DFT results

Within HSE06@PBE, NaLaAl₂As₂ (Pm) (remark: doubtful: the step to a band edge, which was taken from another method's bands, may not hold here) is found to have a calculated band gap Eg of 0.53 eV.
Within PET-OMat-S (machine-learned potential), Ni (Im-3m) (remark: doubtful: the cell is unstable against strain in DFT) is found to have a second-order elastic constant C11 of 155.5 GPa, a second-order elastic constant C12 of 221.9 GPa and a second-order elastic constant C44 of 156.6 GPa.
BiSbSe₃ (R3m) was studied in LDA, where its bulk elastic modulus equals 51 GPa.
A 2D sheet of ScSbSeTe₂ was studied in PBE (remark: doubtful), where its IP equals 5.74 eV.
Ti₂HfCN₂ (P3m1) was studied in PBE, where its formation energy from the elements equals -1.47 eV atom⁻¹.
Zr₂HfN₃ (Immm) was studied in SevenNet-l3i5 (machine-learned potential), where its bulk elastic modulus equals 251 GPa.
ordered Hf₀.₅Zr₀.₅O₂ (P2₁) (+3.6% (010) biaxial strain) was studied in SevenNet-l3i5 (machine-learned potential), where its volume per atom equals 12.5 A^3/atom.
Within HSE06@PBE, ordered CdSe₀.₅Te₀.₅ (Pmn2₁) (shear strain of +4.5% between the [001] and [100] directions) is found to have a calculated band gap Eg of 1.00 eV.